When F at the Rh(111)/TiN(001) coincidence interface (areal solute density 1/1.00 nm⁻², commensurate 16:11 surface cells, θ = 4.3°, ε(TiN) = 2.4%, -0.8%) is calculated with RPBE (remark: not checked against measurements; an idealized interface, with no sites tried inside the TiN), the solute segregation energy to the lowest-energy site from a substitutional site in bulk Rh (negative if bound) is -2.42 eV.

When Mo at the coincidence interface of Rh(111) with Al-terminated α-Al2O3(0001) (substituting on the most compressed Rh site, one solute atom per 0.75 nm², matched at 3:1 surface cells, rotated by 30°, Al2O3 strained by -2.2% and -2.2%) is calculated with r²SCAN (remark: not checked against measurements; an idealized interface, with no sites tried inside the Al2O3; the cell's two interfaces act on each other across the thin layer; the host has moments that may be an artifact), the E_seg vs. substitutional solute in bulk Rh (E_seg < 0: segregation favored) is 0.34 eV.

When Rh (fcc) sigma-9 (114)[1-10] symmetric tilt boundary containing Mn (most open Rh substitutional site, solute coverage 1/1.23 nm⁻²) is calculated with r²SCAN (remark: this method missed its lab check), the E_seg vs. substitutional solute in bulk Rh (E_seg < 0: segregation favored) is -0.34 eV.

We ran r²SCAN on F at the coincidence interface of Rh(111) with Si-terminated 3C-SiC(111) (one solute atom per 0.75 nm², matched at 4:3 surface cells, rotated by 30°, SiC strained by 0.7% and 0.7%) (remark: not checked against measurements; an idealized interface, with no sites tried inside the SiC) and found that its solute segregation energy to the lowest-energy site from a substitutional site in bulk Rh (negative if bound) is -2.29 eV.

When silicon at the coincidence-lattice interface of rhodium (111) with the (0001) face of β-phase Si3N4 (areal solute density 1/1.56 nm⁻², commensurate 25:3 surface cells, θ = 30°, ε(Si3N4) = 2%, 2%) is calculated with r²SCAN (remark: not checked against measurements; an idealized interface, with no sites tried inside the Si3N4), the solute segregation energy to the lowest-energy site from a substitutional site in bulk Rh (negative if bound) is -0.87 eV.

When Mg segregant at the O-terminated Rh(111)/SiO2(0001) coincidence interface (SiO2 as α-quartz) (substituting for Rh 0.5 Å from the interface plane, towards the SiO2, one solute atom per 0.81 nm², matched at 13:4 surface cells, rotated by 13.9°, SiO2 strained by -1.5% and -1.5%) is calculated with r²SCAN (remark: not checked against measurements; an idealized interface, with no sites tried inside the SiO2; a lower, rearranged form isn't counted; the solute relaxes over 1 Å off that site), the E_seg vs. substitutional solute in bulk Rh (E_seg < 0: segregation favored) is -2.26 eV.

When P at the coincidence interface of Rh(111) with N-terminated wurtzite AlN(000-1) (substituting on the most compressed Rh site, one solute atom per 0.75 nm², matched at 4:3 surface cells, rotated by 30°, AlN strained by -0.1% and -0.1%) is calculated with r²SCAN (remark: not checked against measurements; an idealized interface, with no sites tried inside the AlN), the E_seg vs. substitutional solute in bulk Rh (E_seg < 0: segregation favored) is -1.05 eV.